Calculated properties

## Fr3FeF6 (Fm-3m), (110) surface, 10.1 Å film
sX-LDA results
net magnetization: 0.50 μB per atom